Computed values

GGA-PBEsol run on PbSrFeBiO₆ in F4̄3m, no. 216, cell parameters taken from BaSrFeBiO₆ (remark: doubtful) finished: electronic density of states near the Fermi level (within about 0.2 eV) = 0.162 states/eV per atom, spin polarization near EF = -80.84 %
DFT-LDA run on W₂Mo₃ in Fmmm, no. 69 finished: electronic density of states near the Fermi level (within about 0.2 eV) = 0.551 states/eV per atom
DFT-LDA run on hafnium ditelluride in P3̄m1, no. 164, pressure: 4 GPa finished: electronic density of states near the Fermi level (within about 0.2 eV) = 0.317 states/eV per atom, average Fermi velocity = 6.376 10⁵ m/s
GGA-PBE run on Ti₂VCN₂ in P3̄m1, no. 164, uniaxial [0001] strain of +1.6%, laterally clamped (remark: doubtful) finished: electronic density of states near the Fermi level (within about 0.2 eV) = 0.496 states/eV per atom, strain energy = 3.663 meV/atom, applied uniaxial stress (σ > 0 for tension) = 7.818 GPa
GGA-PBEsol run on Mo₃Mn₃Pt₂ in P6̄m2, no. 187, +1.6% uniaxial deformation along [11̄00] finished: electronic density of states near the Fermi level (within about 0.2 eV) = 0.971 states/eV per atom, strain energy = 3.103 meV/atom, applied uniaxial stress (σ > 0 for tension) = 4.518 GPa
GGA-PBE run on MgPd₃ in Cmmm, no. 65, -2.4% uniaxial deformation along [001] (remark: doubtful: the average over energy may be far from the value at the Fermi level itself, and can even change the other way) finished: electronic density of states near the Fermi level (within about 0.2 eV) = 0.722 states/eV per atom, average Fermi velocity = 4.071 10⁵ m/s
GGA-PBEsol run on Nb₂Se₂STe, 2D form, in-plane uniaxial ε = +1%, ⊥ shortest lattice translation finished: electronic density of states near the Fermi level (within about 0.2 eV) = 0.859 states/eV per atom, strain energy = 0.774 meV/atom, in-plane uniaxial stress (+ tensile, − compressive) = 0.836 N/m
r²SCAN run on CoAl₃ in Pm3̄m, no. 221 finished: electronic density of states near the Fermi level (within about 0.2 eV) = 0.328 states/eV per atom
GGA-PBE run on EuZn₂PAs in P3m1, no. 156, +3.6% shear, axes [112̄0] and [11̄00] (remark: doubtful) finished: electronic density of states near the Fermi level (within about 0.2 eV) = 0.369 states/eV per atom, spin polarization near EF = 83.81 %
DFT-LDA run on AuMn₂TiO₄ in Pmmm, no. 47 finished: electronic density of states near the Fermi level (within about 0.2 eV) = 0.233 states/eV per atom, spin polarization near EF = -63.08 %, maximum site-projected spin moment = 4.195 Bohr magnetons
GGA-PBEsol run on AuIn₂Sb₂ in P3̄m1, no. 164 (remark: doubtful) finished: electronic density of states near the Fermi level (within about 0.2 eV) = 0.489 states/eV per atom
vdW-DF-cx run on Ba₃PbO in Pm3̄m, no. 221, cell parameters taken from Sr₃PbO finished: electronic density of states near the Fermi level (within about 0.2 eV) = 0.198 states/eV per atom, shear modulus (VRH average) = 40.64 GPa, VRH Young's modulus = 104.7 GPa, C11 = 151.8 GPa, C12 = 47.57 GPa, C44 = 34.38 GPa
GGA-PBEsol run on SrScGa₈ in C2/m, no. 12 (remark: doubtful) finished: electronic density of states near the Fermi level (within about 0.2 eV) = 0.398 states/eV per atom
GGA-PBEsol run on Cd₄SnSe₄Te in R3m, no. 160 finished: electronic density of states near the Fermi level (within about 0.2 eV) = 0.130 states/eV per atom
GGA-PBEsol run on TiNiAl2 in Fm-3m, at 4.5 GPa finished: electronic density of states near the Fermi level (within about 0.2 eV) = 1.036 states/eV per atom, average Fermi velocity = 2.179 10⁵ m/s, spin polarization near EF = 0.95 %
GGA-PBE run on Ta₂Si₃C₅ in R3m, no. 160 finished: electronic density of states near the Fermi level (within about 0.2 eV) = 0.196 states/eV per atom